VFeSb (space group F-43m, #216)
functional: DFT (PBEsol)
cell volume per atom: 16 Å³ per atom

La2ZnO4 (space group I4/mmm, #139)
functional: a calculation of effective masses (r²SCAN on HSE06's structure, without spin-orbit coupling)
remark: or more
mh* along the heaviest direction: 50 mₑ

NaAg2Cl3 (space group I4/mmm, #139)
functional: r2SCAN meta-GGA
total (electronic + ionic) dielectric constant: 9

potassium trichlorogermanate (KGeCl3) (space group R-3, #148)
functional: r²SCAN+rVV10
cell volume per atom: 30 Å³ per atom